Calculated properties

Formula & Space group & System & Functional & Remark & Energy relative to the P63/mmc structure [meV/atom] \\
\hline
BN & F-43m & - & LDA & - & -65.56 \\
C15 MgZn$_{2}$ & - & relaxed from the R32 structure & GGA-PBEsol & doubtful & 1.04 \\
MoP & P63/mmc & started as NiAs type & PET-OMAD-S (machine-learned potential) & - & 43.78 \\
rhombohedral graphite (carbon) & R$\bar{3}$m & - & rev-vdW-DF2 & - & 0.16 \\